DFT results

(101) surface of α-cristobalite SiO$_{2}$ with a single-silanol density of 4.9 nm⁻², etch step (*O)3Si(OCH3) + HF(g) → (*O)3SiF + CH3OH(g) (HF replacing OCH3), 1.63 nm² cell
functional: HSE06-D3(BJ)//r²SCAN+rVV10
calculated band gap of the thin slab before the reaction step, including surface states: 7.31 eV
vacuum-aligned HOMO level of the starting slab: -8.57 eV
energy of the lowest unoccupied state of the initial slab, referenced to vacuum: -1.26 eV
calculated energy gap E$_{g}$ of the thin slab with its surface states at the transition state: 7.60 eV
calculated E$_{LUMO}$ − E$_{HOMO}$ of the reacted thin slab (surface states counted, any gas product removed): 7.76 eV
vacuum-referenced energy of the slab's highest occupied state after reaction and desorption of any volatile product: -9.17 eV

(100) silicon with a 2×1 dimer reconstruction and every dimer atom singly F-terminated, etch step (*Si)2(*SiF)SiF + HF(g) → (*Si)(*SiF)SiF2 + *SiH (HF breaking the Si-Si back bond; doped with P; P in place of a subsurface Si, two bonds from the site), 1.18 nm² cell
functional: HSE06-D3(BJ)//r²SCAN+rVV10
remark: a state is metallic, and so sensitive to the k-mesh; for very heavy doping, and the dopant's effect is uncertain by about 0.1 eV; its electronic state is in doubt; its k-points omit Γ, so the gap may be too wide
calculated band gap of the thin slab with adsorbed products, including surface states: 0.00 eV